Compound; Space group; Case; Functional; Remark; Work function [eV]; expt.
Hf3ZrCN; Amm2; (010) surface, 3.8 Å film; DFT-PBEsol; -; 3.74; -
Sb2STe2; -; neutral vacant Sb site (Va(Sb)) (3-fold site) in a sheet, 35-atom cell; DFT-PBE; doubtful; 5.67; -
PtZrSi(001); Pnma; 7.6 Å film; PW91; -; 3.63; -
SnZrSeS3; -; 2D sheet; DFT-PBEsol; doubtful; 5.96; -
Co2GeSi(001); P21; 9.1 Å film; DFT-PBEsol; -; 4.59; -
vanadium disilicide (VSi2); -; slab cut parallel to the (0001) plane, about 10 Å thick, with Ta for the outermost V; DFT (LDA); doubtful; 4.17; -
MnCoBaGe2(010); Fdd2; 8.0 Å film; DFT-PBE; doubtful; 3.45; -
alpha-titanium(0001); -; 6.8 Å film; optB88-vdW; -; 4.76; work function = 4.45 eV (hcp, (0001) face)
SnCuAg(001); I4/mmm; 18.9 Å film; DFT-r2SCAN; -; 4.45; -
B20 nickel monosilicide(001); -; 8.9 Å film; DFT-r2SCAN; -; 4.80; NiSi (Pnma): work function = 4.82 eV
CoNi2Si6; Immm; (100) surface, 5.7 Å film; DFT-PBE; -; 4.88; -
CoPtGeSi(110); P4mm; 4.6 Å film; DFT (LDA); -; 5.25; -